Relaxed structures from a DFT study of the reaction NH3 → NH2* + H* (dissociative adsorption) on bare GaAs(110)

They can include metastable forms and reference structures, such as a clean host or a free molecule. Learned potentials proposed many of the starting structures, and made any amorphous part.

A slab (As30Ga30H3N), relaxed in r2SCAN+rVV10 with the first 24 atoms held:
64
Lattice="11.9803 0 0 0 11.2952 0 0 0 22.5" pbc="T T F"
As 1.997 1.584 6
As 5.99 1.583 6
As 9.984 1.584 6
As 1.997 7.231 6
As 5.99 7.231 6
As 9.984 7.231 6
Ga 0 0.397 6.671
Ga 3.993 0.396 6.671
Ga 7.987 0.396 6.671
Ga 0 6.044 6.671
Ga 3.993 6.044 6.671
Ga 7.987 6.044 6.671
Ga 1.996 2.787 8.159
Ga 5.99 2.787 8.159
Ga 9.984 2.787 8.159
As 0 4.211 8.239
As 3.993 4.21 8.239
As 7.987 4.21 8.239
Ga 1.997 8.434 8.158
Ga 5.99 8.434 8.159
Ga 9.984 8.434 8.158
As 0 9.858 8.238
As 3.993 9.858 8.238
As 7.987 9.858 8.238
As 1.996 1.422 10.225
As 5.991 1.422 10.225
As 9.984 1.431 10.232
Ga 0.001 5.648 10.235
Ga 7.986 5.648 10.234
Ga 3.993 5.654 10.226
As 1.995 7.084 10.234
As 5.992 7.084 10.234
As 9.984 7.084 10.235
Ga 3.993 11.283 10.236
Ga 7.989 11.289 10.233
Ga 11.978 11.289 10.233
As 0.004 4.215 12.233
As 3.993 4.237 12.2
As 7.982 4.214 12.232
As 3.993 9.838 12.229
As 0.011 9.857 12.229
As 7.976 9.857 12.229
Ga 2.015 2.803 12.269
Ga 5.971 2.803 12.269
Ga 9.984 2.799 12.292
Ga 1.998 8.408 12.329
Ga 5.988 8.408 12.329
Ga 9.983 8.446 12.305
Ga 3.994 0.382 13.777
Ga 8.003 0.399 13.787
Ga 11.963 0.399 13.787
Ga 0.006 6.056 13.802
Ga 7.98 6.055 13.801
Ga 3.993 5.847 14.028
As 1.999 1.579 14.431
As 5.988 1.579 14.432
As 9.983 1.603 14.466
As 2.006 7.214 14.468
As 5.98 7.214 14.468
As 9.983 7.236 14.458
H 3.177 3.865 15.565
H 4.812 3.871 15.571
N 3.992 4.48 15.617
H 3.987 4.943 16.521

A slab (As30Ga30H3N), relaxed in r2SCAN+rVV10 with the first 24 atoms held:
64
Lattice="11.9803 0 0 0 11.2952 0 0 0 22.5" pbc="T T F"
As 1.997 1.584 6
As 5.99 1.583 6.001
As 9.984 1.584 6
As 1.997 7.231 6
As 5.99 7.231 6
As 9.984 7.231 6
Ga 0 0.397 6.671
Ga 3.993 0.396 6.671
Ga 7.987 0.396 6.671
Ga 0 6.044 6.671
Ga 3.993 6.044 6.671
Ga 7.987 6.044 6.671
Ga 1.996 2.787 8.159
Ga 5.99 2.787 8.159
Ga 9.984 2.787 8.159
As 0 4.211 8.239
As 3.993 4.21 8.238
As 7.987 4.21 8.238
Ga 1.997 8.434 8.158
Ga 5.99 8.434 8.159
Ga 9.984 8.434 8.158
As 0 9.858 8.238
As 3.994 9.858 8.238
As 7.987 9.858 8.238
As 1.996 1.422 10.225
As 5.991 1.422 10.225
As 9.984 1.431 10.232
Ga 0.001 5.648 10.235
Ga 7.986 5.648 10.234
Ga 3.993 5.654 10.226
As 1.996 7.084 10.234
As 5.992 7.083 10.235
As 9.984 7.084 10.234
Ga 3.994 11.283 10.235
Ga 7.988 11.289 10.233
Ga 11.978 11.289 10.233
As 0.005 4.214 12.232
As 3.993 4.238 12.199
As 7.983 4.214 12.232
As 3.994 9.838 12.229
As 0.011 9.857 12.229
As 7.976 9.857 12.229
Ga 2.016 2.802 12.268
Ga 5.971 2.803 12.269
Ga 9.984 2.799 12.292
Ga 1.999 8.408 12.329
Ga 5.988 8.407 12.33
Ga 9.983 8.446 12.304
Ga 3.994 0.382 13.777
Ga 8.004 0.399 13.786
Ga 11.963 0.398 13.787
Ga 0.005 6.056 13.801
Ga 7.981 6.054 13.801
Ga 3.993 5.847 14.028
As 1.999 1.579 14.431
As 5.988 1.579 14.431
As 9.984 1.603 14.466
As 2.006 7.214 14.468
As 5.98 7.213 14.468
As 9.983 7.236 14.457
H 3.178 3.862 15.56
H 4.812 3.871 15.57
N 3.991 4.479 15.615
H 3.982 4.94 16.52

A slab (As30Ga30H3N), relaxed in r2SCAN+rVV10 with the first 24 atoms held:
64
Lattice="11.9803 0 0 0 11.2952 0 0 0 22.5" pbc="T T F"
As 1.997 1.584 6
As 5.99 1.583 6
As 9.984 1.584 6
As 1.997 7.231 6
As 5.99 7.231 6
As 9.984 7.231 6
Ga 0 0.397 6.671
Ga 3.993 0.396 6.671
Ga 7.987 0.396 6.671
Ga 0 6.044 6.671
Ga 3.993 6.044 6.671
Ga 7.987 6.044 6.671
Ga 1.996 2.787 8.159
Ga 5.99 2.787 8.159
Ga 9.984 2.787 8.159
As 0 4.211 8.239
As 3.993 4.21 8.239
As 7.987 4.21 8.239
Ga 1.997 8.434 8.158
Ga 5.99 8.434 8.159
Ga 9.984 8.434 8.158
As 0 9.858 8.238
As 3.993 9.858 8.238
As 7.987 9.858 8.238
Ga 4 0.005 10.231
Ga 11.976 0.011 10.228
As 1.999 1.44 10.238
As 5.998 1.435 10.233
As 9.972 1.432 10.227
Ga 7.98 5.635 10.244
Ga 11.973 5.645 10.227
As 2.003 7.057 10.202
As 5.99 7.073 10.227
As 9.979 7.072 10.231
Ga 7.984 11.284 10.233
Ga 4.01 5.628 10.254
As 11.973 4.183 12.206
Ga 2.002 8.486 12.189
As 7.973 9.836 12.215
As 4.014 9.86 12.227
As 11.972 9.866 12.222
Ga 2.043 2.803 12.312
Ga 5.966 2.789 12.308
Ga 9.96 2.783 12.296
As 7.972 4.224 12.256
As 4.009 4.255 12.262
Ga 5.983 8.388 12.316
Ga 9.978 8.437 12.29
Ga 4.017 0.404 13.794
Ga 7.979 0.377 13.774
Ga 11.978 0.413 13.782
Ga 11.821 5.987 13.773
Ga 7.957 6.063 13.837
As 2.045 6.942 14.105
Ga 4.257 5.606 14.298
As 2.004 1.573 14.458
As 6.009 1.582 14.473
As 9.974 1.576 14.452
As 6.004 7.281 14.49
As 9.954 7.266 14.489
H 1.826 7.913 15.245
H 3.462 3.818 15.815
N 4.231 4.476 15.761
H 4.346 4.918 16.665

A slab (As30Ga30H3N), relaxed in r2SCAN+rVV10 with the first 24 atoms held:
64
Lattice="11.9803 0 0 0 11.2952 0 0 0 22.5" pbc="T T F"
As 1.997 1.584 6
As 5.99 1.583 6.001
As 9.984 1.584 6
As 1.997 7.231 6
As 5.99 7.231 6
As 9.984 7.231 6
Ga 0 0.397 6.671
Ga 3.993 0.396 6.671
Ga 7.987 0.396 6.671
Ga 0 6.044 6.671
Ga 3.993 6.044 6.671
Ga 7.987 6.044 6.671
Ga 1.996 2.787 8.159
Ga 5.99 2.787 8.159
Ga 9.984 2.787 8.159
As 0 4.211 8.239
As 3.993 4.21 8.238
As 7.987 4.21 8.238
Ga 1.997 8.434 8.158
Ga 5.99 8.434 8.159
Ga 9.984 8.434 8.158
As 0 9.858 8.238
As 3.994 9.858 8.238
As 7.987 9.858 8.238
Ga 4.001 0.003 10.232
Ga 11.979 0.007 10.23
As 2 1.437 10.238
As 5.998 1.434 10.232
As 9.974 1.428 10.226
Ga 7.98 5.638 10.241
Ga 11.972 5.647 10.228
As 2.004 7.059 10.202
As 5.989 7.074 10.228
As 9.978 7.076 10.232
Ga 7.983 11.282 10.235
Ga 4.008 5.627 10.253
As 7.974 4.221 12.25
As 11.976 4.18 12.203
Ga 2.008 8.483 12.193
As 7.97 9.84 12.224
As 4.019 9.857 12.23
As 11.976 9.864 12.227
Ga 2.051 2.806 12.306
Ga 5.957 2.801 12.295
Ga 9.961 2.782 12.291
As 4.005 4.271 12.268
Ga 5.986 8.377 12.326
Ga 9.979 8.44 12.293
Ga 4.005 0.403 13.793
Ga 7.982 0.386 13.78
Ga 11.978 0.413 13.784
Ga 11.824 5.976 13.778
Ga 7.964 6.06 13.829
As 2.045 6.94 14.11
Ga 4.226 5.621 14.336
As 2.001 1.58 14.457
As 5.999 1.587 14.458
As 9.976 1.584 14.453
As 6.011 7.268 14.503
As 9.959 7.263 14.488
H 1.838 7.894 15.263
H 3.406 3.842 15.822
N 3.985 4.67 15.909
H 4.849 4.391 16.358
